First-principles data

We ran r2SCAN+rVV10 on the tetragonal ZrO2(101)/Ba2PbO4(112) interface and found that its separation work is 1.59 J/m², its smallest cross-interface atomic separation is 2.03 Å and its dipole potential step across the interface is 1.52 eV. When F-43m InSb(110) on Cmc21 ZrGeTe4(010) is calculated with r2SCAN+rVV10 with HSE06 band edges, the valence-band offset (InSb minus ZrGeTe4) is -0.43 eV and the conduction-band offset (InSb minus ZrGeTe4) is -0.98 eV. When the ZnSnP2(100)/InVO4(011) interface is calculated with r2SCAN+rVV10, the separation work is 1.09 J/m², the smallest cross-interface atomic separation is 1.96 Å and the dipole potential step across the interface is -0.81 eV. When the NbIr3(100)/AlInAs2(001) [zincblende (100)] interface is calculated with r2SCAN+rVV10, the smallest cross-interface atomic separation is 2.45 Å and the dipole potential step across the interface is 0.91 eV. We ran r2SCAN+rVV10 on the ZrN(100)/monoclinic HfZrO4(001) [ferroelectric hafnia (100)] interface and found that its smallest cross-interface atomic separation is 2.09 Å and its dipole potential step across the interface is -1.93 eV. When the Ga2AsP(100) [zincblende (110)]/CaTa4O11(11-20) interface is calculated with r2SCAN+rVV10, the separation work is 1.01 J/m² and the smallest cross-interface atomic separation is 1.91 Å. When a Rh(001) coating on AlF3(01−12) is calculated with r2SCAN+rVV10 (remark: this method failed a lab check: a work of adhesion's change between two substrates), the ideal work of separation (W_sep) is 0.51 J/m², the adhesion work (no more than twice the surface energy of the metal) is 0.51 J/m² and the wetting angle θ is 147 deg. We ran r2SCAN with HSE06 band edges on Pd2Ga on AlN(0001) (remark: this method failed its lab check) and found that its n-type Schottky barrier height is 2.51 eV and its p-type Schottky barrier height is 3.09 eV. When YAg deposited on Si(111) is calculated with r2SCAN, the interfacial energy σ is 0.36 J/m². When a fcc Co(111) contact to WSe2(0001) is calculated with r2SCAN+rVV10 with HSE06 band edges (remark: this method failed a lab check: a barrier's change between two metals on one substrate), the n-type Schottky barrier height is 0.61 eV and the p-type Schottky barrier height is 0.80 eV. When P63mc CdS(10-10) on I41/a BaMoO4(101) is calculated with r2SCAN+rVV10 with HSE06 band edges, the valence-band offset (CdS minus BaMoO4) is 1.64 eV and the conduction-band offset (CdS minus BaMoO4) is -1.69 eV. When P-4m2 InGaSb2(001) [zincblende (100)] on F-43m AlSb(100), fit 2 is calculated with r2SCAN+rVV10 (remark: not checked against measurements), the valence-band offset (InGaSb2 minus AlSb) is 0.53 eV and the conduction-band offset (InGaSb2 minus AlSb) is -0.87 eV.